First-principles data

Q: What does SCAN give for Au₂Ni [Cmmm, #65] (Amm2 order) (remark: doubtful)?
A: The density of states within about 0.4 eV of the Fermi energy is 1.038 states/eV per atom.

Task: estimate the PBEsol result for In₅P₃Sb₂ [Imm2, #44] (+3% biaxial strain in the (001) plane).
Answer: E(ε) − E(0) 10.96 meV atom⁻¹ and average of the two in-plane principal stresses (tension taken as positive) 1.980 GPa